Computed values

Zn₂AcPAsN₃ (Cm)
functional: HISS+SOC
calculated energy gap: 2.3 eV